Si dangling bond backed by two O and one Si near the SiO2/Si(110) interface, 1.4 Å into the amorphous SiO2 from interface 1, total charge 0, reaction: among the atoms of Si• + H2S, a step that breaks S-H and forms Si-H / RPBE (remark: one path at one site in one model; the products have a lower arrangement; not checked against measurements) / energy of the reaction-path end point relative to the neutral dangling bond and H2S at infinite separation: 1.40 eV